DFT results

CuCl (space group Fm-3m) by r2SCAN+rVV10 (remark: or more) → electrons' distance to the next band at their edge 5.00 eV, electrons' least distance to the next band, among the states near their edge 5.00 eV
tetragonal rutile stannic oxide by a calculation of effective masses (r2SCAN on HSE06's structure, without spin-orbit coupling) (remark: or more) → electrons' distance to the next band at their edge 5.00 eV